Calculated properties

r2SCAN+rVV10 predicts that one Ne atom in fluorinated silicate glass (SiOF) containing 7 at.% F (Si₃₆F₈O₆₈ cell) (remark: not checked against measurements; the glass is a bond-switching model; in some cells the top is approximate, as no saddle converged) has a median of ETS − E_gas for permeation over 5 cells (TS: highest point of the easiest path through the glass, gas: free-gas reference state) of 0.16 eV, a permeation barrier height ΔE‡ + ΔZPE (highest point of the easiest path through the glass minus the free gas, median of 5 cells) of 0.18 eV, a median migration energy Em of 5 model cells (deepest site to the peak of the lowest-barrier path across the glass) of 0.31 eV and a ZPE-corrected Ea for diffusion (energy maximum on the lowest-barrier route through the amorphous solid, relative to the deepest site, median of 5 cells) of 0.32 eV.

rev-vdW-DF2 on r2SCAN+rVV10 geometries gives one CO2 molecule in p-OSG (SiCOH) with 2 CH3 per 3 Si (cell composition Si₂₇C₁₈O₄₅H₅₄) (at one cell's bottleneck, centred 2.39 Å from the nearest atom of the undisturbed glass, closest contact O to H 2.54 Å) (remark: not checked against measurements; the glass is a bond-switching model; the gas only turns or shifts at the saddle; a lower path may be missing; the top is approximate, as no saddle converged) a percolation barrier for permeation through the glass, measured from the free gas of -0.14 eV and an activation energy for diffusion, from the most stable site to the top of the easiest path through the glass of 0.20 eV.

r2SCAN on r2SCAN+rVV10 geometries predicts that one N2 molecule in hydrogenated amorphous carbon (a-C:H, 36 at.% H, C₉₆H₅₄ cell) (at one cell's bottleneck, centred 1.81 Å from the nearest atom of the undisturbed glass, closest contact N to H 1.89 Å) (remark: not checked against measurements; the glass is a bond-switching model; for the intact gas, which may also react with the glass) has a percolation barrier for permeation through the glass, measured from the free gas of 1.48 eV and an activation energy for diffusion, from the most stable site to the top of the easiest path through the glass of 1.53 eV.

r2SCAN on r2SCAN+rVV10 geometries gives one CH4 molecule in ordinary-density a-SiO₂ constructed with a bond-switching algorithm (at one cell's bottleneck, in a ring of 10 Si and 10 O atoms, centred 2.54 Å from the nearest atom of the undisturbed glass, closest contact H to O 2.16 Å) (remark: not checked against measurements; the glass is a bond-switching model) a percolation barrier for permeation through the glass, measured from the free gas of 0.78 eV and an activation energy for diffusion, from the most stable site to the top of the easiest path through the glass of 0.81 eV.

r2SCAN+rVV10 gives one Ne atom in hydrogenated amorphous silicon carbonitride (a-SiCN:H, 39 at.% H, Si₃₆N₂₂C₂₈H₅₄ cell) (at one cell's bottleneck, centred 1.96 Å from the nearest atom of the undisturbed glass, closest contact Ne to H 2.19 Å) (remark: not checked against measurements; the glass is a bond-switching model) a percolation barrier for permeation through the glass, measured from the free gas of 0.11 eV, an activation energy for diffusion, from the most stable site to the top of the easiest path through the glass of 0.24 eV and a ZPE correction to the activation energy of permeation of 0.02 eV.

rev-vdW-DF2 on r2SCAN+rVV10 geometries predicts that one N2 molecule in amorphous Si2N2O (remark: not checked against measurements; a learned potential made the glass; for the intact gas, which may also react with the glass) has a median of ETS − E_gas for permeation over 5 cells (TS: highest point of the easiest path through the glass, gas: free-gas reference state) of 4.25 eV and a median migration energy Em of 5 model cells (deepest site to the peak of the lowest-barrier path across the glass) of 3.60 eV.

r2SCAN on r2SCAN+rVV10 geometries gives one Ne atom in a-SiO₂ with OH:Si = 1:6 (Si₃₆O₇₅H₆ cell) (remark: not checked against measurements; the glass is a bond-switching model; in some cells the top is approximate, as no saddle converged) a median of ETS − E_gas for permeation over 5 cells (TS: highest point of the easiest path through the glass, gas: free-gas reference state) of 0.40 eV and a median migration energy Em of 5 model cells (deepest site to the peak of the lowest-barrier path across the glass) of 0.48 eV.

PBE0-D3(BJ) on r2SCAN+rVV10 geometries gives one Xe atom in phosphosilicate glass with one P to eight Si (modelled as Si32P4O74) (remark: not checked against measurements; the glass is a bond-switching model; in some cells the gas only turns or shifts at the saddle, or counted from a lower form of the glass) a median of ETS − E_gas for permeation over 5 cells (TS: highest point of the easiest path through the glass, gas: free-gas reference state) of 2.23 eV and a median migration energy Em of 5 model cells (deepest site to the peak of the lowest-barrier path across the glass) of 2.32 eV.

r2SCAN on r2SCAN+rVV10 geometries gives one HF molecule in amorphous-phase Si₄O₅N₂ (at one cell's bottleneck, in a ring of 6 Si, 3 N and 3 O atoms, centred 2.16 Å from the nearest atom of the undisturbed glass, closest contact H to N 1.48 Å) (remark: not checked against measurements; a learned potential made the glass; for the intact gas, which may also react with the glass) a percolation barrier for permeation through the glass, measured from the free gas of 0.77 eV and an activation energy for diffusion, from the most stable site to the top of the easiest path through the glass of 1.27 eV.

r2SCAN+rVV10 gives one Xe atom in organosilicate glass (SiCOH) with CH2 as a quarter of its bridges (modelled as Si32C16O48H32) (at one cell's bottleneck, in a ring of 8 Si, 2 C and 6 O atoms, centred 1.61 Å from the nearest atom of the undisturbed glass, closest contact Xe to O 2.93 Å) (remark: not checked against measurements; the glass is a bond-switching model) a percolation barrier for permeation through the glass, measured from the free gas of 1.41 eV, an activation energy for diffusion, from the most stable site to the top of the easiest path through the glass of 1.61 eV and a ZPE correction to the activation energy of permeation of 0.01 eV.

rev-vdW-DF2 on r2SCAN+rVV10 geometries gives one N2 molecule in hydrogenated amorphous silicon carbonitride (a-SiCN:H, 21 at.% H, Si₄₆N₃₂C₂₆H₂₈ cell) (at one cell's bottleneck, in a ring of 11 Si, 5 C and 6 N atoms, centred 1.77 Å from the nearest atom of the undisturbed glass, closest contact N to H 2.08 Å) (remark: not checked against measurements; the glass is a bond-switching model; for the intact gas, which may also react with the glass; the top is approximate, as no saddle converged) a percolation barrier for permeation through the glass, measured from the free gas of 0.73 eV.

r2SCAN+rVV10 predicts that one NO molecule in hydrogenated amorphous silicon carbide (SiC:H) with 42% H (modelled as Si40C44H60) (at one cell's bottleneck, in a ring of 9 Si and 9 C atoms, centred 1.84 Å from the nearest atom of the undisturbed glass, closest contact N to H 1.84 Å) (remark: not checked against measurements; the glass is a bond-switching model; the search can miss sites where the gas takes an electron or reacts; for the intact gas, which may also react with the glass) has a percolation barrier for permeation through the glass, measured from the free gas of 1.33 eV, an activation energy for diffusion, from the most stable site to the top of the easiest path through the glass of 1.70 eV and a ZPE correction to the activation energy of permeation of 0.05 eV.

rev-vdW-DF2 on r2SCAN+rVV10 geometries gives one He atom in amorphous-phase GeS₂ (at one cell's bottleneck, centred 2.49 Å from the nearest atom of the undisturbed glass, closest contact He to S 2.69 Å) (remark: not checked against measurements; a learned potential made the glass) a percolation barrier for permeation through the glass, measured from the free gas of 0.27 eV and an activation energy for diffusion, from the most stable site to the top of the easiest path through the glass of 0.31 eV.

r2SCAN on r2SCAN+rVV10 geometries predicts that one Ar atom in a-SiOCN containing 11 at.% H (Si₄₀O₄₀N₁₈C₁₀H₁₄ cell) (at one cell's bottleneck, in a ring of 7 Si, 2 N and 5 O atoms, centred 1.81 Å from the nearest atom of the undisturbed glass, closest contact Ar to O 2.50 Å) (remark: not checked against measurements; the glass is a bond-switching model) has a percolation barrier for permeation through the glass, measured from the free gas of 2.89 eV and an activation energy for diffusion, from the most stable site to the top of the easiest path through the glass of 2.98 eV.

r2SCAN+rVV10 gives one Cl2 molecule in BPSG with an atomic ratio B:P:Si = 3:2:14 (modeled as Si₂₈B₆P₄O₇₅) (at one cell's bottleneck, in a ring of 11 Si, 2 B, 1 P and 14 O atoms, centred 1.82 Å from the nearest atom of the undisturbed glass, closest contact Cl to O 2.68 Å) (remark: not checked against measurements; the glass is a bond-switching model) a percolation barrier for permeation through the glass, measured from the free gas of 1.04 eV, an activation energy for diffusion, from the most stable site to the top of the easiest path through the glass of 1.57 eV and a ZPE correction to the activation energy of permeation of 0.04 eV.

r2SCAN+rVV10 gives one CH4 molecule in methyl-terminated OSG (SiCOH) with Me/Si = 1.0 (Si₂₂C₂₂O₃₃H₆₆ cell) (at one cell's bottleneck, centred 1.67 Å from the nearest atom of the undisturbed glass, closest contact H to H 2.10 Å) (remark: not checked against measurements; the glass is a bond-switching model) a percolation barrier for permeation through the glass, measured from the free gas of 0.25 eV, an activation energy for diffusion, from the most stable site to the top of the easiest path through the glass of 0.47 eV and a ZPE correction to the activation energy of permeation of 0.06 eV.

r2SCAN on r2SCAN+rVV10 geometries predicts that one He atom in amorphous-phase ZrO₂ (at one cell's bottleneck, in a ring of 3 Zr and 3 O atoms, centred 1.29 Å from the nearest atom of the undisturbed glass, closest contact He to O 1.98 Å) (remark: not checked against measurements; a learned potential made the glass; bonds of the glass change) has a percolation barrier for permeation through the glass, measured from the free gas of 2.32 eV and an activation energy for diffusion, from the most stable site to the top of the easiest path through the glass of 2.09 eV.

r2SCAN on r2SCAN+rVV10 geometries predicts that one Ne atom in a-SiBCN containing 8 at.% H (Si₂₈B₂₄N₅₄C₈H₁₀ cell) (remark: not checked against measurements; the glass is a bond-switching model; in some cells the top is approximate, as no saddle converged) has a median of ETS − E_gas for permeation over 5 cells (TS: highest point of the easiest path through the glass, gas: free-gas reference state) of 0.51 eV and a median migration energy Em of 5 model cells (deepest site to the peak of the lowest-barrier path across the glass) of 0.57 eV.

PBE0-D3(BJ) on r2SCAN+rVV10 geometries gives one He atom in Si₄₄N₆₂H₂₆ supercell representing amorphous SiN:H with 20 at% H (at one cell's bottleneck, in a ring of 9 Si and 9 N atoms, centred 1.5 Å from the nearest atom of the undisturbed glass, closest contact He to H 1.73 Å) (remark: not checked against measurements; the glass is a bond-switching model) a percolation barrier for permeation through the glass, measured from the free gas of 0.43 eV and an activation energy for diffusion, from the most stable site to the top of the easiest path through the glass of 0.42 eV.

r2SCAN+rVV10 predicts that one Kr atom in methylated silica glass (SiCOH) with three Si atoms per methyl group (simulation cell Si₃₀C₁₀O₅₅H₃₀) (at one cell's bottleneck, in a ring of 11 Si and 11 O atoms, centred 1.21 Å from the nearest atom of the undisturbed glass, closest contact Kr to H 2.64 Å) (remark: not checked against measurements; the glass is a bond-switching model) has a percolation barrier for permeation through the glass, measured from the free gas of 0.77 eV, an activation energy for diffusion, from the most stable site to the top of the easiest path through the glass of 1.02 eV and a ZPE correction to the activation energy of permeation of 0.01 eV.

r2SCAN+rVV10 predicts that one NH3 molecule in amorphous silicon oxycarbide with 9% C and no H (modelled as Si42C10O64) (at one cell's bottleneck, in a ring of 9 Si, 2 C and 7 O atoms, centred 1.71 Å from the nearest atom of the undisturbed glass, closest contact N to Si 1.90 Å) (remark: not checked against measurements; the glass is a bond-switching model; for the intact gas, which may also react with the glass) has a percolation barrier for permeation through the glass, measured from the free gas of 0.38 eV, an activation energy for diffusion, from the most stable site to the top of the easiest path through the glass of 1.72 eV and a ZPE correction to the activation energy of permeation of 0.18 eV.

r2SCAN+rVV10 gives one Ne atom in amorphous-phase AlN (at one cell's bottleneck, in a ring of 4 Al and 4 N atoms, centred 1.24 Å from the nearest atom of the undisturbed glass, closest contact Ne to Al 1.94 Å) (remark: not checked against measurements; a learned potential made the glass; bonds of the glass change) a percolation barrier for permeation through the glass, measured from the free gas of 4.07 eV, an activation energy for diffusion, from the most stable site to the top of the easiest path through the glass of 3.68 eV and a ZPE correction to the activation energy of permeation of 0.05 eV.

PBE0-D3(BJ) on r2SCAN+rVV10 geometries gives one He atom in amorphous Ga2O3 (at one cell's bottleneck, in a ring of 5 Ga and 5 O atoms, centred 1.52 Å from the nearest atom of the undisturbed glass, closest contact He to O 1.98 Å) (remark: not checked against measurements; a learned potential made the glass) a percolation barrier for permeation through the glass, measured from the free gas of 1.78 eV and an activation energy for diffusion, from the most stable site to the top of the easiest path through the glass of 1.67 eV.